Calculated properties

r2SCAN meta-GGA gives Sc2AsSe (R-3m) (spin-orbit: if heavy) a phonon-limited resistivity at 300 K along the best direction in r2SCAN, with any correction for spin-orbit coupling of 17.68 μΩ cm, a ratio of the highest to the lowest resistivity by direction in r2SCAN, with any correction for spin-orbit coupling of 1.25, a phonon-limited resistivity at 77 K by Ziman's formula of 2.24 μΩ cm, a rise of the phonon-limited resistivity with temperature at 300 K in r2SCAN, with any correction for spin-orbit coupling of 0.377 % per K, a Drude lifetime of the electrons at 300 K in r2SCAN, with any correction for spin-orbit coupling of 12.4 fs and a plasma energy in r2SCAN, with any correction for spin-orbit coupling of 4.57 eV.